Computed values

Compound, Symmetry, Case, Functional, Remark, Result
Rb2AgTlF6, C2/m, +2% uniaxial strain along [100], hybrid DFT (HSE06), -, distance from fluorine to the furthest atom in its first coordination sphere 2.494 Å; average lateral strain -0.737 %
orthorhombic Pd₃Ge, Pmmn, -, vdW-DF, -, density of states within about 0.4 eV of the Fermi energy 0.457 states/eV per atom
Zr2OsSi2, C2/m, -, MACE-MPA-0 (machine-learned potential), -, modulus of rigidity (Hill average) 91.83 GPa; Hill-averaged Young's modulus 235.3 GPa; VRH Poisson's ratio 0.281; polycrystalline longitudinal elastic wave velocity v_l 6.024 km/s; aggregate shear-wave velocity V_S 3.324 km/s; Debye temperature (elastic) 427.7 K
tetragonal TiSiO₄ (titanium orthosilicate), I4₁/a, "ε_[110] = +1.5%, uniaxial", DFT-PBEsol, doubtful, electron band mass 3.16 m0
cubic SnTa, F4̄3m, -, WC, -, E_f 1.61 eV atom⁻¹
tetragonal Cd₃Be₂SSe₄, I4̄m2, -3% equibiaxial strain in (001), PET-OMat-S+D3(BJ) (machine-learned potential), -, E(ε) − E(0) 9.164 meV/atom; mean in-plane stress (negative in compression) -2.248 GPa
Mg2TiSiN4, Pmn21, "+1.5% biaxial strain in the (001) plane, other dimensions held", DD-RSH-CAM, -, "calculated direct gap E_g,dir 5.041 eV"
TaCu5, Cmmm, -, DFT-PBEsol, -, lowest zone-center optical phonon frequency (negative if imaginary) 101.3 cm^-1